Calculated properties

K₅CuSb₂ in R3̄m / HSEsol / formation energy: -0.43 eV per atom
HgGeTeO6 in P312 / r2SCANh / formation energy: -1.17 eV per atom
Ag3PO4 in P-43n / r2SCAN / formation energy: -1.22 eV per atom; vs experiment: formation enthalpy -990 kJ/mol (cubic, 298 K)
Ag₂ReICl₅ in Imma / r2SCAN+rVV10 / formation energy: -0.65 eV per atom
antiperovskite silver sulfide bromide / r2SCAN+rVV10 / formation energy: -0.16 eV per atom
InC3Te in P-6m2 / r2SCAN+rVV10 / formation energy: -0.16 eV per atom
PdCr₃O₈ in C2/m / r2SCAN / formation energy: -1.70 eV per atom
Hf5Sn4 in P63/mcm / r2SCAN / formation energy: -0.44 eV per atom
Cu3HgS3 in Pm / r2SCAN / formation energy: -0.22 eV per atom
MnIrGa in P3m1 / PBE / formation energy: -0.26 eV per atom
RuVO₅ in Imma / r2SCAN+U / formation energy: -1.66 eV per atom
EuBeO2 in Cmce / PBE / formation energy: -2.68 eV per atom
ScMnSb in P4/nmm / r2SCAN / formation energy: -0.67 eV per atom
PbWS₂ in P6₃/mmc / r2SCAN / formation energy: -0.56 eV per atom
K₃Zn₂F₇ in I4/mmm / r2SCAN / formation energy: -2.86 eV per atom
MgBe₂H₆ in C2 / HSE06 / formation energy: -0.09 eV per atom